## a layer of atomic N on the Ru(10-10) surface, 10.1 N atoms/nm²
r2SCAN+rVV10 on rescaled rev-vdW-DF2 geometries results
remark: the same calculation in rev-vdW-DF2 missed its lab check on pure metals; metastable, as a structure with two adatoms bonded lies lower
mean adsorption energy per N atom, N taken from gaseous NH3 minus 3/2 H2, negative if exothermic: 0.55 eV